Calculated properties

bare TiO2 anatase (101) surface, C atom (in C3H9Si; bonded to 3 H and Si; one of 3 alike) of reacted SiMe3Cl (split into C3H9Si (on O) and Cl (on Ti)), coverage = 0.86/nm2
functional: r2SCAN ΔSCF on r2SCAN+rVV10 geometries
remark: its lab check passed, but had no case like this; other products may be lower
C 1s core-electron binding energy (CEBE) from the adsorbate-free substrate's vacuum level on a scale anchored to one measured line: 289.31 eV

bare W(110), reaction Mo(CO)6 → Mo(CO)5* + CO* at a full inhibitor layer of ethanethiol (bound by EtSH → C2H5S* + ½ H2; 6.1 per nm²), less one molecule per cell,, 1.48 nm² cell
functional: rev-vdW-DF2//r2SCAN+rVV10
remark: not checked against measurements; the inhibitors move aside, over an unknown barrier; the top may be a constrained point on the way into the layer
apparent activation energy relative to the separated reactants: 0.02 eV
inhibitor-induced shift in transition-state energy (inhibited minus uninhibited surface, each at its best site): 4.86 eV

CH3CH2CHC/TiN(100) with mixed N/Ti termination
functional: rev-vdW-DF2
net adsorbate charge (Bader partitioning of the electron density): -0.20 e
work function change upon adsorption at one adsorbate per 1.07 nm²: 0.10 eV
highest harmonic vibrational frequency of the adsorbate: 3002 1/cm

polar orthorhombic (Pca21) HfO2 with Ca on 3.12% of the cation sites and compensating vacancies on 1.56% of the O sites, stress-free, one quasi-random Hf31CaO63 cell, lowest unconstrained path found for polarization reversal in 32 formula units
functional: r2SCAN+rVV10
average volume per cation in the transition-state structure: 33.03 Å3
theoretical band-gap energy (at the transition state): 4.19 eV

amorphous In-Ga oxide (In:Ga = 3:1), O atom (bonded to 2 In and 1 Ga; to 3 In and 1 Ga without the defect; 3.71 Å from the defect) at interstitial H (charge +1; as a hydroxyl; nearest metals In at 2.4 Å, Ga at 2.6 Å, In at 2.7 Å, In at 2.9 Å and Ga at 3.2 Å)
functional: r2SCAN meta-GGA
remark: such values missed their lab check; a learned potential made the glass
C_Q(¹⁷O): 3.36 MHz
quadrupolar asymmetry parameter ηQ: 0.77

gas-phase ion-pair formation e⁻ + Ir(Me-amd)(CO) → Ir(CO)⁺ + Me-amd⁻ + e⁻, Me-amd: N,N'-dimethylacetamidinato
functional: PBE0-D3(BJ)//ωB97X-D3(BJ)
remark: not checked against measurements
reaction threshold energy from thermochemistry at 0 K: 10.50 eV

amorphous 1:2:1 indium-gallium-zinc oxide, O atom (bonded to 1 In and 2 Ga; 2.78 Å from the defect) at an O vacancy holding one H (charge -1; as H on metal; the missing O was bonded to 1 In, 2 Ga and 1 Zn; nearest metals Zn at 1.8 Å, In at 2.2 Å, Ga at 2.4 Å, Ga at 3.1 Å and Zn at 3.4 Å)
functional: r2SCAN meta-GGA
remark: such values missed their lab check; a learned potential made the glass; it may ionize in a larger cell; metals trap two of the electrons, and in HSE06 such forms are almost never as stable as charge +1
C_Q(¹⁷O): 5.49 MHz
quadrupolar asymmetry parameter ηQ: 0.45

amorphous InGaZnO4 capped with amorphous SiO2, In atom (bonded to 5 O at 1.99 to 2.34 Å; 2.9 Å from the defect's centre; 0.5 Å into the amorphous SiO2 from the interface) at an O vacancy with added Cl (charge +1; 0.6 Å into the amorphous InGaZnO4 from the interface) in a stack
functional: HSE06 ΔSCF
remark: atoms' shifts narrowly missed their lab check; one small model of the interface; includes a wider rearrangement of the stack
In 3d chemical shift relative to the same atom in the absence of the defect: 0.45 eV